Compound  Space group  Theory  Result
TlLaSe2  R-3m  strained cells' stresses (r2SCAN+rVV10)  longitudinal modulus C_L as entered in AMSET 70 GPa
BaTe4O9  C2/c  HSE06, with r2SCAN's spin-orbit correction  theoretical photodiode band gap 4.23 eV